Computed values

Mo at the Σ9 (221)[1-10] symmetric tilt grain boundary in fcc Cu, substituting for Cu, 2.61 solute atoms per nm²
functional: DFT-LDA
remark: the functionals differ on the solute's moment
magnetic moment of the Mo impurity: 0.00 μB